Calculations on WMoSTe3 [Imm2] (-2% biaxial strain in the (010) plane) with rev-vdW-DF2 yield a computed energy gap of 0.45 eV.
Calculations on CrVAs2Cl2 [P-6m2, no. 187] (under uniaxial strain of -0.5% in the [11-20] direction) with rev-vdW-DF2 (remark: doubtful) yield a c lattice constant of 26.54 angstrom, a mass density of 5.016 g/cm³, an average nearest-neighbor distance of 2.425 angstrom, a shortest Cl–X distance (X in the first shell) of 2.305 angstrom, a longest Cl–neighbour distance in the first coordination sphere of 2.395 angstrom and an average transverse strain of 0.160 %.
Calculations on CdHgS2 [P-4m2, no. 115] with MACE-MPA-0 (machine-learned potential) yield a volume of 26.7 Å3/atom.
Calculations on MgCdZn2S4 [P3m1] (+1.5% uniaxial strain along [11-20], other dimensions held) with DFT (PBE) yield an average nearest-neighbor distance of 2.405 angstrom, a shortest Zn–X distance (X in the first shell) of 2.353 angstrom and a longest Zn–neighbour distance in the first coordination sphere of 2.427 angstrom.